{"formula": "CuAsTe3(100)", "sg": "Cmc21", "case": "8.5 Å thin film", "xc": "optPBE-vdW", "ionisation energy [eV]": 4.76}
{"formula": "Pb2PdCl6(001)", "sg": "P21/c", "case": "4.0 Å thin film", "xc": "r²SCAN+rVV10", "ionisation energy [eV]": 6.87}
{"formula": "ordered FrBr0.8I0.2(100)", "sg": "Immm", "case": "10.5 Å thin film", "xc": "HSEsol", "ionisation energy [eV]": 5.73}
{"formula": "PdGeS3", "case": "sheet", "xc": "DFT (PBEsol)", "remark": "doubtful: this method may have relaxed the cell to another structure than the given one", "ionisation energy [eV]": 6.22}
{"formula": "CsAlTe2(001)", "sg": "C2/c", "case": "11.9 Å thin film", "xc": "BLYP", "ionisation energy [eV]": 4.41}
{"formula": "LaNiO6I(11-20)", "sg": "P312", "case": "10.4 Å thin film", "xc": "HSE06 hybrid DFT", "ionisation energy [eV]": 6.95}
{"formula": "YScO4(010)", "sg": "Cm", "case": "7.1 Å thin film", "xc": "DFT (PBEsol)", "ionisation energy [eV]": 4.37}
{"formula": "Cu2HfS3", "sg": "P21/m", "case": "(010) surface, 5.5 Å film", "xc": "optB88-vdW", "ionisation energy [eV]": 5.28}